V_O near the a-Al₂O₃/a-SiO₂ interface, distance to interface 1 = 4.4 Å, in a-Al₂O₃, Al coordination number 3
functional: HISS
remark: one site in one model; a metastable level in HSE06; includes a wider rearrangement of the stack; not converged with the cell's size; a lower structure may be missing; the same calculation in HSE06 missed its lab check
transition level above valence band of amorphous Al2O3 (+2/+1): 4.52 eV